{"formula": "B2 Fe1 Mo1 W1", "sg": "Imm2", "case": "(011) surface plane, top layer Fe, then WB", "xc": "r²SCAN", "work function Φ [eV]": 4.01}
{"formula": "Ga3 Ti2 Zr3", "sg": "P63/mcm", "case": "(0001) surface plane, top layer 2 Ti, then Zr3Ga3", "xc": "r²SCAN", "work function Φ [eV]": 3.27}
{"formula": "Gd3 O1 Zn1", "sg": "Pm-3m", "case": "(100) surface plane, top layer GdZn, then Gd2O", "xc": "r²SCAN", "work function Φ [eV]": 2.51}
{"formula": "Mg1 O1 Sc1 Y2", "sg": "P4/mmm", "case": "(100) surface plane, top layer YMg, then YScO", "xc": "r²SCAN", "work function Φ [eV]": 3.13}
{"formula": "Al1 Ga3", "sg": "Cmmm", "case": "(110) surface plane, top layer 2 Ga, then GaAl", "xc": "r²SCAN", "work function Φ [eV]": 4.21}
{"formula": "Ga3 Mg9 Sr1", "sg": "C2/m", "case": "(010) surface plane, top layer half a plane of SrMgGa, then 2 Mg", "xc": "r²SCAN", "work function Φ [eV]": 3.15}
{"formula": "Al4 Ge1 Ru5", "sg": "P4/mmm", "case": "(100) surface plane, top layer Al4Ge, then 5 Ru", "xc": "r²SCAN", "work function Φ [eV]": 3.49}
{"formula": "CaBe2Ge2-type UCo2P2", "case": "(001) surface plane, top layer half a plane of P, then Co", "xc": "r²SCAN", "work function Φ [eV]": 5.41}
{"formula": "Sb1 Te2 Y3", "sg": "Immm", "case": "(010) surface plane, top layer Sb1 Te2 Y3, then Sb1 Te2 Y3", "xc": "r2SCAN+rVV10", "work function Φ [eV]": 3.13}
{"formula": "Fe8 Tb1 V4", "sg": "I4/mmm", "case": "(110) surface plane, top layer TbFe2, then 2 Fe", "xc": "r²SCAN", "work function Φ [eV]": 3.33}
{"formula": "Mg6 Sc2 Y1", "sg": "P6/mmm", "case": "(11-20) surface plane, top layer 3 Mg, then YSc2", "xc": "r²SCAN", "work function Φ [eV]": 3.88}
{"formula": "YRhGe", "sg": "Pnma", "case": "(100) surface, ending in 2 Y over Rh", "xc": "r²SCAN", "work function Φ [eV]": 3.14}
{"formula": "Ga2 La1 Rh2 Sc1", "sg": "P-3m1", "case": "(10-10) surface plane, top layer LaSc, then RhGa", "xc": "r²SCAN", "work function Φ [eV]": 2.77}
{"formula": "Zr6FeAl2", "sg": "P-62m", "case": "(0001) surface, ending in half a plane of Zr3Fe over Zr3Al2", "xc": "r²SCAN", "work function Φ [eV]": 3.19}
{"formula": "In1 Ru4 Zr3", "sg": "R-3m", "case": "(10-11) surface plane, top layer half a plane of In, then Ru", "xc": "r²SCAN", "work function Φ [eV]": 3.85}
{"formula": "Br1 C1 Gd1", "sg": "C2/m", "case": "(001) surface plane, top layer Br, then Gd", "xc": "r2SCAN+rVV10", "work function Φ [eV]": 4.63}
{"formula": "Bi2 In5 Te1", "sg": "Cm", "case": "(001) surface plane, top layer 2 Bi, then In", "xc": "r2SCAN+rVV10", "work function Φ [eV]": 4.18}
{"formula": "Au2 Np1 Si2", "sg": "I4/mmm", "case": "(101) surface plane, top layer half a plane of Np, then Au", "xc": "r²SCAN", "work function Φ [eV]": 3.23}
{"formula": "Ge1 Sb1 Te3", "sg": "R-3", "case": "(10-14) surface plane, top layer Te, then Ge", "xc": "r2SCAN+rVV10", "work function Φ [eV]": 5.16}
{"formula": "Ca2In", "sg": "Pnma", "case": "(101) surface, ending in Ca over In and Ca", "xc": "r²SCAN", "work function Φ [eV]": 2.96}
{"formula": "TiW", "sg": "P21/m", "case": "(010) surface, ending in TiW over TiW", "xc": "r²SCAN", "work function Φ [eV]": 4.58}
{"formula": "ScAuSi", "sg": "P-6m2", "case": "(10-10) surface, ending in half a plane of Sc over Au", "xc": "r²SCAN", "work function Φ [eV]": 2.77}
{"formula": "Co2 Mn1", "sg": "Cmcm", "case": "(010) surface plane, top layer Co, then Co", "xc": "r²SCAN", "work function Φ [eV]": 4.79}
{"formula": "La2 Ni2 Zn1", "sg": "Immm", "case": "(001) surface plane, top layer La, then Ni2Zn", "xc": "r²SCAN", "work function Φ [eV]": 2.30}